Computed values

Compound	Case	Method	Remark	Rh-O bond length in the transition state (breaking bond) [angstrom]	net atomic Bader charges summed over the adsorbate in the transition state [e]	Zero-point energy correction to the forward activation energy [eV]
RhCl(CO)* → RhCl* + CO* on Rh(111) precovered with 3.0 Cl atoms/nm²	in-plane cell area 1.01 nm²	rev-vdW-DF2	the saddle has no imaginary mode on a rigid slab	2.99	-0.48	-0.02